When neutral Cd on the Zn site (CdZn) (next to 3 S and 1 Se) in trigonal Cd₃Zn₃S₂Se₄ (P3m1) (48-atom supercell, elemental reference states) is calculated with r2SCAN+D4, the defect formation energy is 0.01 eV.

When a neutral Mo vacancy in W2MoGe2Si4 (I4mm) (36-atom cell, from the pure elements) is calculated with DFT (PBEsol), the defect formation energy is 3.49 eV.

When a neutral vacancy on the Cu sublattice (VCu) in cubic Sc₂PdCu (Fm3̄m) (32-atom supercell, elemental reference states) is calculated with MACE-MPA-0 (machine-learned potential), the defect formation energy is 0.96 eV.

When a neutral Zr vacancy (site 2 of 2) in MgZrTiO5 (Cm) (48-atom cell, from the pure elements) is calculated with DFT (PBEsol), the defect formation energy is 16.32 eV.

When a neutral vacancy on the O sublattice (VO) (site 4 of 6) in triclinic KZnB₃O₆ (P1̄) (44-atom supercell, elemental reference states) is calculated with r2SCAN+D4, the defect formation energy is 6.22 eV.

We ran DFT (PBEsol) on a neutral S vacancy (site 3 of 3) in a sheet of Sn4TeS7 (36-atom cell, from the pure elements) and found that its defect formation energy is 2.07 eV.

We ran hybrid DFT (HSE06) on a neutral vacancy on the S sublattice (VS) (next to 1 Pt and 2 Sn) in a sheet of TaSnPtS₆ (27-atom supercell, elemental reference states) (remark: doubtful: it includes the strain energy of another functional's geometry) and found that its defect formation energy is 0.11 eV.

When a neutral Cu self-interstitial (Cuᵢ) in tetragonal Sr₅Cu₂O₈ (I4/mmm) (45-atom supercell, elemental reference states) is calculated with MACE-MPA-0 (machine-learned potential), the defect formation energy is 0.86 eV.

We ran DFT (r2SCAN) on a neutral vacancy on the N sublattice (VN) (site 5 of 8) in trigonal InGaAl₂N₄ (P3m1) (48-atom supercell, elemental reference states) and found that its defect formation energy is 5.63 eV.

We ran MS-B86bl on a neutral vacancy on the Cu sublattice (VCu) (site 1 of 4) in trigonal Au₂Cu₄Sn₃Bi₃ (P3m1) (36-atom supercell, elemental reference states) (remark: doubtful: it includes the strain energy of another functional's geometry) and found that its defect formation energy is 0.27 eV.

When a neutral Ag self-interstitial (Agᵢ) in orthorhombic Ag₁₄GaSn (Amm2) (32-atom supercell, elemental reference states) is calculated with DFT (r2SCAN), the defect formation energy is 1.79 eV.

We ran hybrid DFT (HSE06) on a neutral C interstitial in Ta4WC2N3 (P3m1) (40-atom cell, from the pure elements) (remark: doubtful: it includes the strain energy of another functional's geometry) and found that its defect formation energy is 5.42 eV.

We ran DFT (r2SCAN) on a neutral vacancy on the As sublattice (VAs) in monoclinic RuAsP (P2/m) (24-atom supercell, elemental reference states) and found that its defect formation energy is 3.27 eV.

When neutral Ag on the Sc site (AgSc) (4-fold site) in hexagonal Sc₆AgTe₂ (P6̄2m) (27-atom supercell, elemental reference states) is calculated with DFT (PBEsol), the defect formation energy is 0.58 eV.

When neutral Rh on the Ir site (RhIr) (site 1 of 2) in orthorhombic Y₂Ir₄RhB₄ (Fmmm) (33-atom supercell, elemental reference states) is calculated with MS-B86bl (remark: doubtful: it includes the strain energy of another functional's geometry), the defect formation energy is -0.18 eV.

We ran DFT (r2SCAN) on neutral Al on the Ga site (AlGa) (next to 1 As and 3 P) in rhombohedral Ga₃Al₅P₄As₄ (R3m) (48-atom supercell, elemental reference states) and found that its defect formation energy is -0.44 eV.

We ran r2SCAN+rVV10 on a neutral vacancy on the Rb sublattice (VRb) (12-fold site) in tetragonal Rb₃NiO₂ (P4₁2₁2) (24-atom supercell, elemental reference states) and found that its defect formation energy is 0.73 eV.

We ran DFT (r2SCAN) on neutral Cu on the Sc site (CuSc) in tetragonal ScCu₄P₂ (P4₂/mnm) (28-atom supercell, elemental reference states) and found that its defect formation energy is 3.71 eV.

When neutral Mo on the W site (Mo_W) in cubic VWMoRu (F4̄3m) (32-atom supercell, elemental reference states) is calculated with DFT (LDA) (remark: doubtful: it includes the strain energy of another functional's geometry), the defect formation energy is 0.06 eV.

When a neutral vacancy on the Hg sublattice (VHg) in cubic EuHg (Pm3̄m) (32-atom supercell, Hg-rich conditions) is calculated with MACE-MPA-0 (machine-learned potential), the defect formation energy is 1.36 eV.

We ran DFT (r2SCAN) on a neutral H interstitial in Hf2ZrRhAu2Al3 (Amm2) (36-atom cell, from the pure elements) and found that its defect formation energy is 0.12 eV.

We ran hybrid DFT (HSE06) on a neutral As self-interstitial (Asᵢ) in monoclinic Sc₅TiAs₆ (C2/m) (36-atom supercell, elemental reference states) (remark: doubtful: it includes the strain energy of another functional's geometry) and found that its defect formation energy is 4.39 eV.

When neutral C on the Al site (CAl) in rhombohedral Hf₂TaAlC₃ (R3m) (28-atom supercell, elemental reference states) is calculated with PET-OMat-S (machine-learned potential), the defect formation energy is 3.29 eV.

We ran DFT (LDA) on a neutral vacancy on the As sublattice (VAs) (site 1 of 3) in rhombohedral In₃Ga₄As₇ (R3) (28-atom supercell, elemental reference states) (remark: doubtful: it includes the strain energy of another functional's geometry) and found that its defect formation energy is 2.89 eV.

When a neutral vacancy on the Sr sublattice (VSr) (next to 8 Ag and 4 Si) in tetragonal SrAgSi (I4̄m2) (30-atom supercell, elemental reference states) is calculated with hybrid DFT (HSE06) (remark: doubtful: it includes the strain energy of another functional's geometry), the defect formation energy is 2.83 eV.

When neutral As on the Al site (AsAl) in trigonal GaAlPAs (P3m1) (36-atom supercell, elemental reference states) is calculated with SevenNet-l3i5 (machine-learned potential), the defect formation energy is 1.84 eV.

We ran BEEF-vdW on neutral Ge on the Si site (GeSi) (site 8 of 8) in monoclinic Si₂CGe (Cm) (48-atom supercell, elemental reference states) (remark: doubtful: it includes the strain energy of another functional's geometry) and found that its defect formation energy is 0.35 eV.

When a neutral vacancy on the Al sublattice (VAl) in tetragonal TiAuAl₂ (P4/mmm) (32-atom supercell, elemental reference states) is calculated with DFT (r2SCAN), the defect formation energy is 2.10 eV.

We ran DFT (r2SCAN) on a neutral vacancy on the Ni sublattice (VNi) in tetragonal Zr₄CoNi (I422) (24-atom supercell, elemental reference states) and found that its defect formation energy is 2.09 eV.

When a neutral Al vacancy in Ga3AlN2As2 (Pm) (32-atom cell, from the pure elements) is calculated with DFT (r2SCAN), the defect formation energy is 1.46 eV.

We ran PET-OMat-S (machine-learned potential) on neutral Al on the Au site (AlAu) (13-fold site) in rhombohedral SrMg₂Au₄Al (R3̄m) (32-atom supercell, elemental reference states) and found that its defect formation energy is 0.94 eV.

We ran r2SCAN+rVV10 on neutral Sc on the Al site (ScAl) (site 2 of 2) in monoclinic ScIn₂Al₂N₅ (Cm) (30-atom supercell, elemental reference states) and found that its defect formation energy is -1.84 eV.